DFT-LDA run on tetragonal YRuGe3 (I4mm, no. 107) finished: mean density of states in a window of roughly ±0.2 eV centred on EF = 0.346 states/eV per atom
DFT (PBEsol) run on orthorhombic NbWVC3 (Amm2, no. 38) finished: aggregate compressional wave velocity VP = 7.407 km/s, speed of sound (shear waves, polycrystal) = 4.065 km/s, Debye temperature ΘD from the average sound velocity = 621.5 K
OFR2 run on tetragonal AgCu2Sn (I-4m2, no. 119) finished: calculated bandgap energy = 0.00 eV
optB88-vdW run on tetragonal La5Ag (P4/mmm, no. 123) (remark: without LO-TO splitting) finished: maximum zone-center phonon frequency (no LO-TO splitting) = 101 cm^-1
PET-MAD-S 1.6 (machine-learned potential) run on In5GaAs6 (C222) finished: min. optical phonon freq. at Γ (imag. as negative) = 53.74 cm^-1, average κL at room temperature = 14.60 W/m-K, average lattice thermal conductivity of the isotopically pure crystal at room temperature = 14.62 W/m-K
DFT (PBEsol) run on cubic FeSi (Pm-3m, no. 221) finished: mean magnitude of the group velocity on the Fermi surface = 1.659 10⁵ m/s
HSE06 hybrid DFT run on ZrAuPdAl (F-43m) (remark: doubtful: it includes the strain energy of another functional's geometry) finished: E_form = -0.79 eV/atom
optB86b-vdW run on VCrNi8 (P4/m) finished: cell volume per atom = 10.8 Å3/atom
HSE06 hybrid DFT run on Cs3F2Cl (P-3m1) finished: calculated min. direct gap = 6.281 eV
DFT (PBEsol) run on hexagonal TaRhPt (P6_3/mmc, no. 194) finished: cell volume per atom = 15.3 Å3/atom
r2SCAN meta-GGA run on rhombohedral Ta2MoN3 (R32, no. 155), ε_[0001] = +2%, uniaxial finished: a = 5.035 Å, lattice parameter c = 8.738 Å, D_calc = 12.98 g/cm3, ⟨dNN⟩ = 2.214 Å, shortest N–neighbor distance in the first coordination shell = 2.210 Å, distance from nitrogen to the furthest atom in its first coordination sphere = 2.230 Å
r2SCAN meta-GGA run on tetragonal ScAlSi (I4/mmm, no. 139), in the unit cell of ScAlGe finished: c-axis resistivity–mean free path product = 14.75 10⁻¹⁶ Ω m²